Calculated properties

PBEsol run on hexagonal Cu1 Pb1 Sc1 [P-62m, No. 189], +0.8% (10-10) biaxial strain finished: average volume per atom = 19.6 Å^3/atom